DFT results

## Ca2ThI6 in P21/m
r2SCAN+rVV10 results
E_compound − E_competing phases: 27 meV per atom